DFT results

MEAM (force field) predicts that TiV5 (space group Cmmm) has a volume of 14 Å³ per atom.

DFT (PBEsol) gives Zr2NiS4 (space group Cm) (remark: doubtful: it relaxed to a cell whose proportions differ from the given one's by over 8%) a theoretical gap between filled and empty levels of 0.000 eV.